Computed values

crystal, space group, method, result
RbK3Au2As2, Pm, r2SCAN+rVV10, electron effective mass 0.33 m_e
Cs3Y3PuO8, R-3m, r²SCAN, electron density of states mass 2.3 m_e; effective density of conduction states at 300 K 8.9e+19 per cm³; distance to the next conduction band of its spin 0.11 eV; distance to the conduction bottom of the other spin 0.42 eV; hole mass 8.0 m_e; hole density of states mass 5.5 m_e